DFT results

## okayamalite (Ca2SiB2O7)
r²SCAN results
ΔHf: -3.08 eV/atom

## Ni4(PO4)3 in I-42d
r²SCAN+U+rVV10 results
ΔHf: -1.92 eV/atom

## BaPtAs2 in Cmcm
r²SCAN+rVV10 results
ΔHf: -0.99 eV/atom

## HfGe2O6 in C2/c
r²SCAN results
ΔHf: -2.42 eV/atom

## Ga3VO7 in R3m
r²SCAN results
ΔHf: -2.20 eV/atom

## Sr2PbO4-type Mn2GeO4
r²SCAN+U results
ΔHf: -1.99 eV/atom

## SrRhCd in P2_1/c
r²SCAN results
ΔHf: -0.34 eV/atom

## HgAs2 in P-3m1
r²SCAN results
ΔHf: 0.01 eV/atom